DFT results

compound & space group & case & theory & remark & result & observed \\
\hline
Mg$_{2}$AgCuSb$_{2}$ & R3m, #160 & Mn$_\text{Cu}$ center, 1 in 4 & PET-OMat-S (machine-learned potential) & - & energy of substitution 0.52 eV & - \\
Ge$_{5}$Si & Cm, #8 & V$_\text{Si}$[0] center, under +1% of biaxial strain in the (001) plane, 30-atom cell, Si-rich & DFT-PBEsol & doubtful & formation energy 2.35 eV & - \\
(11$\bar{2}$0) Ga$_{2}$PAs surface & P3m1, #156 & 3.9 Å film & GLLB-SC & - & calculated smallest valence-to-conduction band gap at the same k-point 3.184 eV & GaP0.5As0.5 (alloy, F-43m): smallest direct gap = 2.04 eV (polycrystal, 1e+17 carriers per cm³, 300 K, electroreflectance) \\
(001) AlN surface & Fm$\bar{3}$m, #225 & 6.1 Å film & DFT-PBEsol & - & calculated energy band gap 3.23 eV & bulk AlN (phase not stated): band gap = 6.28 eV (5 K, direct, optical absorption) \\
Al$_{2}$InGa$_{5}$As$_{8}$ & Cm, #8 & - & DFT (r2SCAN) & - & formation energy from the elements -0.48 eV per atom & - \\
In2PAs & P-4m2 & neutral In vacancy, 32-atom cell & DFT-PBEsol & doubtful: the moment doesn't fit the electron count, so bands are partly filled on this k-mesh & cell spin magnetic moment 1.879 μ_B; highest spin moment of any atom 0.311 μ_B & - \\
(010) BaSnO$_{2}$ surface & P2$_{1}$/c, #14 & 10.9 Å film & DFT-PBEsol & - & ⟨d$_{NN}$⟩ 2.203 Å; slab thickness d between the centres of the outermost atoms 8.231 Å; separation of the closest pair of atoms 2.051 Å & - \\
GeSi$_{3}$O$_{8}$ & C2, #5 & V$_\text{O}$[0] center (site 3 of 4), 24-atom cell, from the pure elements & DFT (r2SCAN) & - & formation energy 5.44 eV & - \\